Calculated properties

- orthorhombic NaTl₂TaS₄ in Pmn2₁: r2SCAN+rVV10 area-normalized exfoliation energy 17.5 meV Å⁻², exfoliation energy 55 meV atom⁻¹, E_exf (lower-energy stacking) 22.6 meV Å⁻²
- hexagonal C in P6/mmm: r2SCAN+rVV10 area-normalized exfoliation energy 18.0 meV Å⁻², exfoliation energy 47 meV atom⁻¹, E_exf (lower-energy stacking) 22.4 meV Å⁻², single-layer work function Φ 4.26 eV, monolayer thickness excluding van der Waals radii 0 Å
- orthorhombic LaAt₃ in Cmcm: r2SCAN+rVV10 area-normalized exfoliation energy 15.3 meV Å⁻², exfoliation energy 89 meV atom⁻¹, depth of the monolayer valence band maximum below the vacuum level 5.73 eV, electron affinity E_EA of the free-standing monolayer 3.58 eV
- PbMgGe2Cl8 in P-1: r2SCAN+rVV10 area-normalized exfoliation energy 17.1 meV Å⁻², exfoliation energy 67 meV atom⁻¹, interlayer binding energy without relaxation of the isolated layer 21.1 meV Å⁻², depth of the monolayer valence band maximum below the vacuum level 6.91 eV